DFT results

crystal & space group & theory & shear modulus [GPa] & Young's modulus [GPa] \\
\hline
Sr$_3$SiS$_4$ & Pmmm, No. 47 & r2SCAN & 33 & 84 \\
HfTi$_3$C$_4$ & Pm$\bar{3}$m, No. 221 & r2SCAN & 190 & 455 \\
CoTi$_2$S$_4$ & C2/m, No. 12 & r2SCAN & 60 & 146 \\
MgCoNi & Amm2, No. 38 & r2SCAN & 61 & 159 \\
Ag$_2$BeSnS$_4$ & I$\bar{4}$2m, No. 121 & r2SCAN+rVV10 & 21 & 57 \\
Mn3(PO4)2 & P21/c & r2SCAN+U & 36 & 96 \\
Pb$_3$Zn$_3$V$_2$TeO$_{14}$ & P321, No. 150 & r2SCAN & 24 & 63 \\
FeNiSb$_4$ & P2$_1$/c, No. 14 & r2SCAN & 53 & 132 \\